Simulation summary

Mo2 Nb1 Se2 Te4 (P3m1, #156)
functional: optB88-vdW
DOS within ~0.4 eV of E_F: 0.501 states/eV per atom

tetragonal strontium titanate, C incorporated on the O sublattice (4-fold site), site fraction 1/24
functional: r2SCAN+D3(BJ)
energy of substitution: 8.72 eV

tin disulfide (Fd-3m, #227), Mg incorporated on the Sn sublattice, 25% Mg-doped
functional: LDA
calculated largest gap near E_F: 0.906 eV
calculated HOMO-LUMO gap: 0.000 eV
experiment: undoped SnS2 (berndtite, P-3m1): band gap = 2.1 eV

Sc4Ag2CuAl (R-3m), neutral Sc vacancy (8-fold site), 32-atom cell, from the pure elements
functional: HSE
remark: doubtful: it includes the strain energy of another functional's geometry
formation enthalpy: 2.09 eV

ScIn2AlN4 (I-4), (100) surface, 9.6 Å film
functional: r²SCAN
calculated band gap: 0.34 eV

Co2 Ni9 Pt1 (P4/mmm, #123), Cu incorporated on the Ni sublattice (site 1 of 4), 11.1% Cu-doped
functional: WC
DOS within ~0.4 eV of E_F: 1.345 states/eV per atom
spin polarization near the Fermi level: -64.20 %
net spin magnetic moment per cell: 8.713 μB
maximum local spin moment: 1.755 μB

Cs1 F2 Tl1(010) (C2/m, #12), 8.3 Å thick film
functional: HSE12s
VBM depth below vacuum: 5.95 eV

Fe8Ga (I4/mmm), (110) surface, 17.9 Å film
functional: r2SCAN+rVV10
net spin moment: 2.34 μ_B/atom